Crystal & System & Theory & Remark & Binding energy of the Cu 2p3/2 photoemission line (zero at the Fermi level, calibrated using one measured line) [eV] & Cu 2p3/2 BE shift from the substrate signal [eV] \\
\hline
clean (111) surface of copper & surface Cu atom (bonded to 9 Cu, and to I of the adsorbate; level with the adsorbate-free surface's top heavy atom; one of 5 alike) beside intact adsorbed HfI4, θ = 1.14 nm⁻² & PBEsol ΔSCF on r2SCAN+rVV10 geometries & its lab check passed, but had no case like this & 932.67 & -0.14 \\